DFT results

hybrid DFT (HSE06) gives Cl6 Co1 Cs2 Li1 (R3̄m) a calculated least direct gap of 3.31 eV.